{"compound": "hydroxylated wurtzite ZnO(0001), with 5.6 bridging OH per nm²", "system": "band of the rock of CH3 bonded to Si (mixed with the antisymmetric Si-C stretch of CH3 bonded to Si; the 2nd highest in wavenumber of 3 such; 2 modes per cell) at the reacting site after the step O-H* + SiMe3(NMe2) → O-SiMe3* + HNMe2, 1.1 nm² cell", "method": "r2SCAN+rVV10", "remark": "the slab has an unscreened polarization field; the product may have lower forms", "share of the named motion in the band [%]": 70}
{"compound": "reaction TiCpCl2* → TiCpCl* + Cl* on Si-terminated C49-TiSi2(021) (axes a < c < b)", "method": "r2SCAN+rVV10//rev-vdW-DF2", "remark": "this method puts whole depositions too far uphill; the surface itself rearranges", "reaction energy (each species adsorbed separately) [eV]": -0.15}
{"compound": "CH2CHC* → CHCHC* + H* on Mo(321)", "method": "r2SCAN+rVV10//rev-vdW-DF2", "remark": "the same calculation in rev-vdW-DF2 missed its lab check", "activation barrier from the adsorbed reactant [eV]": 0.60}
{"compound": "fluorinated bixbyite Y2O3(111) with 3.1 F/nm²", "system": "reaction Y* + F* + HCOOH(g) → Y(HCOO)* + HF(g) at a top Y atom (originally bonded to 3 O and 3 F), 1.94 nm² cell", "method": "ωB97M-V//r2SCAN+rVV10", "remark": "not checked against measurements; a state may be metastable", "reaction energy of the ligand's uptake [eV]": 0.15}
{"compound": "gaseous IrH3⁻", "system": "doublet, anion of: iridium trihydride", "method": "ωB97X-D3(BJ)", "shortest Ir-H distance (center to ligand) [Å]": 1.589, "longest Ir-H distance (center to ligand) [Å]": 1.751, "smallest H-Ir-H angle [degrees]": 64, "largest H-Ir-H angle [degrees]": 148}
{"compound": "H_i in a-In2O3", "system": "180-atom sample no. 3, Fermi level at the conduction band minimum, against ½H2", "method": "HSE06 (relaxed in HSE06)", "remark": "a learned potential made the glass; not checked against measurements; includes a lasting rearrangement of the glass", "formation energy at the most stable site (charge -1, as a hydroxyl beside two trapped electrons) [eV]": -0.42}
{"compound": "an isolated pair of neutral Sc and As atoms", "system": "lowest electronic state found, spin-unrestricted", "method": "scalar-relativistic r2SCAN", "net number of unpaired spins (0.25 Å apart)": 0.00, "net number of unpaired spins (0.3 Å apart)": 0.00, "net number of unpaired spins (0.35 Å apart)": 0.00, "net number of unpaired spins (0.4 Å apart)": 0.00, "net number of unpaired spins (0.45 Å apart)": 2, "net number of unpaired spins (0.5 Å apart)": 2}
{"compound": "methylated a-SiO2 representing SiOCH, with surface densities of 2.8 nm⁻² for Si-CH3 and 1.4 nm⁻² for OH", "system": "reaction O-H* + Ru(tmm)(CO)3 → O-Ru(CO)3(tmm·H)* (Ru(tmm)(CO)3 = tricarbonyl(trimethylenemethane)ruthenium) at a full inhibitor layer of butanoic acid (bound by nPrCOOH + OH* → C4H7O2* + H2O; 0.7 per nm²), 1.45 nm² cell, gas at 10 Pa", "method": "transition-state theory on optB88-vdW//r2SCAN+rVV10", "remark": "not checked against measurements; one patch of a glass that a learned potential made; the product can fall back, so it assumes a further step that takes 1 s; the slab may have a lower form; with estimated vibrations", "log10 of the net rate per site in s⁻¹, ignoring competing reactions (150 °C)": -25.9, "log10 of the net rate per site in s⁻¹, ignoring competing reactions (250 °C)": -23.6, "log10 of the net rate per site in s⁻¹, ignoring competing reactions (350 °C)": -22.0}
{"compound": "gaseous WOCl2⁻", "system": "doublet, anion of: dichlorooxotungsten", "method": "ωB97X-D3(BJ)", "zero-point energy [eV]": 0.133}
{"compound": "gas-phase dissociation C5F12⁻ (much stretched) → CF3CF2CFCF2CF3⁻ + F", "system": "parent molecule: perfluoropentane", "method": "ωB97M-V//ωB97X-D3(BJ)", "remark": "not checked against measurements", "dissociation energy at 0 K [eV]": 2.23}
{"compound": "solid Zn(C9H16NO2)2 (C9H16NO2 has SMILES COCCCN=C(C)C=C(C)[O-])", "system": "molecular crystal, space group P2/c, 2 formula units per primitive cell", "method": "PBE0-D4//rev-vdW-DF2", "remark": "the same calculation in rev-vdW-DF2 missed its lab check on differences between like compounds", "static sublimation energy (no vibrations) [kJ/mol]": 141.4, "sublimation enthalpy at 298 K [kJ/mol]": 137.1, "D4 dispersion part of the static sublimation energy [kJ/mol]": 160.3}
{"compound": "Si–C bond-breaking reaction of Si(OH)3-C(SiH3)3 (a cluster modeling SiC or SiCO) with HF2⁻ in water", "system": "3 further explicit waters, etchant at 1 mol/L, associative path", "method": "r2SCAN-D4/SMD//B3LYP-D4", "remark": "this method missed its lab check; in ωB97M-V/SMD it lies below a neighboring minimum, so is no barrier from that side", "Gibbs energy of the third transition state relative to the separated reactants (3 H transfers, 25 °C) [kJ/mol]": 27.4}
{"compound": "formation of the AlH⁺/NCO⁻ ion pair in electron collisions with free AlH(NCO) molecules", "method": "CCSD(T)//ωB97X-D3(BJ)", "remark": "not checked against measurements", "thermochemical threshold energy at 0 K [eV]": 8.49}
{"compound": "a-Ga-Zn-O (cation ratio Ga:Zn = 1:2)", "system": "Zn atom (neighbours O at 1.93, 1.94, 1.96 and 1.97 Å; nearest metal Zn at 2.78 Å; 4.0 Å from the defect) at an O vacancy (charge +1; the missing O was bonded to 1 Ga and 3 Zn; nearest metals Zn at 2.0 Å, Zn at 2.1 Å, Zn at 2.3 Å, Zn at 3.0 Å and Ga at 3.0 Å)", "method": "LAK on r2SCAN geometries", "remark": "a learned potential made the glass; this form is never the stable one in HSE06", "net s spin on the atom (in its PAW sphere) [electrons]": -0.002, "net p spin on the atom (in its PAW sphere) [electrons]": -0.002, "net d spin on the atom (in its PAW sphere) [electrons]": 0.002}
{"compound": "layered hexagonal (held flat) GaN with B on 4.17% of the cation sites", "system": "clamped to the wurtzite phase's (0001) plane at -1% biaxial strain, one quasi-random Ga46B2N48 cell", "method": "r2SCAN+rVV10", "mean Bader charge of Ga [e]": 1.70, "mean Bader charge of B [e]": 2.29, "mean Bader charge of N [e]": -1.72}
{"compound": "amorphous InGaZnO4 generated with a cooling rate of 270 K/ps", "system": "In atom (bonded to 6 O; 3.42 Å from the defect) at interstitial H (charge -1; as a hydroxyl; nearest metals In at 2.6 Å, In at 2.7 Å, Ga at 2.8 Å, In at 2.8 Å and In at 3.0 Å)", "method": "DFT (r2SCAN)", "remark": "such values missed their lab check, which had only other elements; a learned potential made the glass; metals trap two of the electrons, and in HSE06 such forms are almost never as stable as charge +1; includes a lasting rearrangement of the glass", "quadrupole coupling C_Q of ¹¹⁵In [MHz]": -305, "field-gradient asymmetry η": 0.28}